Fe11Co (P-6m2, No. 187), Al(Fe) center (site 6 of 6), 9.09% Al-doped
functional: LAK
density of electronic states g(E) within roughly 0.4 eV on either side of the Fermi level: 0.859 states/eV per atom
spin polarisation of the electronic states near the Fermi level: -70.05 %
total spin moment per cell: 29.7 μ_B
largest atomic spin magnetic moment: 2.964 μ_B

Ba10Bi4O3 (I4/mmm, No. 139), Si(Bi) center (9-fold site), 1 out of 8
functional: optB88-vdW
density of electronic states g(E) within roughly 0.4 eV on either side of the Fermi level: 0.409 states/eV per atom

TiPd9Te2 (P4/mmm), neutral Te vacancy, 24-atom cell, from the pure elements
functional: MACE-MPA-0 (machine-learned potential)
ΔEf: 1.4 eV

ScSb3Se4TeS (Pm, No. 6)
functional: LDA
remark: doubtful: it includes the strain energy of another functional's geometry
ΔH_mix relative to ScSb3Se4Te2 (Pm) and ScSb3Se4S2 (Pm): 1.211 meV/atom

Cs2LiCoC6N6 (Fm-3m, No. 225), neutral C(i) center, 32 atoms per supercell
functional: HSE06
remark: doubtful: two programs disagree under PBEsol
largest atomic spin magnetic moment: 1.466 μ_B

Cs2LiIrBr6 (P-3m1, No. 164), Se(Br) center, 1 out of 18
functional: PBEsol
remark: doubtful
calculated largest spacing between adjacent energy levels near the Fermi level: 1.079 eV

Al4SeS5 (Cm, No. 8)
functional: r²SCAN+D3(BJ)
average distance from S to its 3 nearest neighbors: 2.361 Å
average distance from Se to its 3 nearest neighbors: 2.411 Å

Sc2NiIn2Sn4 (Cmmm, No. 65), (100) slab, film 8.5 angstroms in thickness
functional: HSE06
calculated band gap Eg: 0.0 eV